crystal, space group, system, functional, remark, mean electron mass [m_e]
Pb2ZrTiO6, P4mm, -3% biaxial strain in the (100) plane, GLLB-SC, doubtful, 0.45